DFT results

Formula  Case  Method  Remark  O K-edge onset energy relative to that of the same atom in the defect-free cell [eV]  Change in oxygen K-edge X-ray absorption centroid energy from that of the same atom without the defect [eV]
amorphous GaZnO_x (Ga/Zn = 1/2)  O atom (of a hydroxyl; neighbours Zn at 1.97 Å (which has 4 O), Zn at 2.01 Å (5 O), Zn at 2.05 Å (4 O); H at 0.980 Å; 0.98 Å from the defect) at interstitial H (charge +1; as a hydroxyl; nearest metals Zn at 2.3 Å, Zn at 2.4 Å, Ga at 2.5 Å, Zn at 2.5 Å and Zn at 2.6 Å)  r2SCAN with half a core hole  such values missed their lab check; a learned potential made the glass  2.78  1.52
a-InGaZnO (In:Ga:Zn = 10:1:1)  O atom (neighbours In at 2.05 Å (which has 4 O), Zn at 2.08 Å (5 O), In at 2.20 Å (6 O), In at 2.26 Å (6 O); 1.77 Å from the defect) at an O vacancy (charge +2; the missing O was bonded to 4 In; nearest metals In at 2.0 Å, In at 2.2 Å, In at 2.3 Å, In at 2.3 Å and Ga at 3.4 Å)  r2SCAN with half a core hole  such values missed their lab check; a learned potential made the glass  -0.28  -0.27
amorphous In-Ga-Zn oxide (In:Ga:Zn = 5:1:6)  O atom (neighbours Zn at 1.90 Å (which has 3 O), Zn at 1.95 Å (4 O), Zn at 1.98 Å (4 O), Zn at 2.09 Å (4 O); 2.61 Å from the defect) at an O vacancy (charge +2; the missing O was bonded to 2 In and 2 Zn; nearest metals Zn at 2.1 Å, In at 2.2 Å, In at 2.6 Å, Zn at 2.8 Å and Zn at 3.1 Å)  r2SCAN with half a core hole  such values missed their lab check; a learned potential made the glass  -0.15  -0.14
amorphous In-Ga oxide (In:Ga = 1:1)  O atom (neighbours In at 2.05 Å (which has 4 O), In at 2.16 Å (5 O), In at 2.31 Å (6 O), In at 2.35 Å (6 O); 2.18 Å from the defect) at an O vacancy (charge +2; the missing O was bonded to 3 In and 1 Ga; nearest metals In at 2.4 Å, In at 2.4 Å, Ga at 2.5 Å, In at 2.6 Å and Ga at 3.1 Å)  r2SCAN with half a core hole  such values missed their lab check; a learned potential made the glass; includes a lasting rearrangement of the glass  0.05  -0.49
amorphous In-Zn oxide (In:Zn = 1:5)  O atom (neighbours Zn at 1.97 Å (which has 4 O), Zn at 2.03 Å (5 O), In at 2.21 Å (6 O), In at 2.22 Å (6 O); 3.74 Å from the defect) at an O vacancy (charge +2; the missing O was bonded to 3 In; nearest metals In at 2.1 Å, In at 2.3 Å, In at 2.9 Å, Zn at 2.9 Å and Zn at 3.1 Å)  r2SCAN with a full core hole  such values missed their lab check; a learned potential made the glass; includes a lasting rearrangement of the glass  -0.10  0.16
amorphous In-Ga-Zn oxide (In:Ga:Zn = 1:4:1)  O atom (neighbours In at 2.08 Å (which has 5 O), In at 2.12 Å (5 O), In at 2.12 Å (6 O); 2.32 Å from the defect) at an O vacancy (charge +2; the missing O was bonded to 3 In and 1 Ga; nearest metals In at 2.4 Å, In at 2.5 Å, In at 2.5 Å, Ga at 2.5 Å and Ga at 3.2 Å)  LAK with a full core hole on r2SCAN geometries  such values missed their lab check; a learned potential made the glass; includes a lasting rearrangement of the glass  -0.69  -0.34
amorphous Ga-Zn oxide (Ga:Zn = 2:1)  O atom (neighbours Ga at 1.97 Å (which has 4 O), Zn at 1.97 Å (4 O), Zn at 2.10 Å (4 O), Zn at 2.11 Å (4 O); 3.89 Å from the defect) at an O vacancy (charge 0; the missing O was bonded to 3 Ga; nearest metals Ga at 1.6 Å, Ga at 1.7 Å, Zn at 3.4 Å, Zn at 3.4 Å and Ga at 3.5 Å)  LAK with a full core hole on r2SCAN geometries  such values missed their lab check; a learned potential made the glass; includes a lasting rearrangement of the glass  -0.08  -0.34
a-InGaZnO (In:Ga:Zn = 3:2:1)  O atom (of a hydroxyl; neighbours Ga at 1.86 Å (which has 4 O), In at 2.19 Å (6 O); H at 0.995 Å; 1.0 Å from the defect) at interstitial H (charge +1; as a hydroxyl; nearest metals Ga at 2.5 Å, In at 2.7 Å, Zn at 2.8 Å, Ga at 3.1 Å and In at 3.1 Å)  r2SCAN with half a core hole  such values missed their lab check; a learned potential made the glass; includes a lasting rearrangement of the glass  2.24  1.83
amorphous InZnO_x (In/Zn = 2/1)  O atom (neighbours In at 2.07 Å (which has 5 O), In at 2.13 Å (5 O), In at 2.17 Å (5 O), In at 2.42 Å (6 O); 3.99 Å from the defect) at an O vacancy (charge +2; the missing O was bonded to 2 In and 1 Zn; nearest metals Zn at 1.5 Å, In at 2.1 Å, Zn at 2.7 Å, In at 2.9 Å and Zn at 3.1 Å)  r2SCAN with half a core hole  such values missed their lab check; a learned potential made the glass  -0.48  -0.27
a-InGaZnO (In:Ga:Zn = 2:3:1)  O atom (neighbours Zn at 2.01 Å (which has 3 O), In at 2.12 Å (5 O), In at 2.15 Å (6 O), In at 2.30 Å (6 O); 2.71 Å from the defect) at an O vacancy (charge 0; the missing O was bonded to 2 In, 1 Ga and 1 Zn; nearest metals Zn at 1.6 Å, Ga at 1.7 Å, In at 2.4 Å, In at 2.6 Å and In at 3.5 Å)  LAK with a full core hole on r2SCAN geometries  such values missed their lab check; a learned potential made the glass  0.00  0.00
amorphous Ga-Zn oxide (Ga:Zn = 1:5)  O atom (neighbours Zn at 1.88 Å (which has 3 O), Ga at 1.94 Å (4 O), Zn at 2.13 Å (5 O), Zn at 2.15 Å (4 O); 2.12 Å from the defect) at an O vacancy (charge +2; the missing O was bonded to 4 Zn; nearest metals Zn at 1.9 Å, Zn at 2.0 Å, Zn at 2.3 Å, Zn at 2.4 Å and Ga at 2.9 Å)  r2SCAN with a full core hole  such values missed their lab check; a learned potential made the glass  -0.20  -0.24
amorphous GaZnO_x (Ga/Zn = 1/1)  O atom (neighbours Ga at 1.82 Å (which has 3 O), Ga at 1.89 Å (4 O), Zn at 1.93 Å (3 O); 2.92 Å from the defect) at an O vacancy (charge +2; the missing O was bonded to 2 Ga and 2 Zn; nearest metals Ga at 2.5 Å, Zn at 2.6 Å, Zn at 3.0 Å, Ga at 3.1 Å and Zn at 3.1 Å)  LAK with a full core hole on r2SCAN geometries  such values missed their lab check; a learned potential made the glass  -0.22  -0.02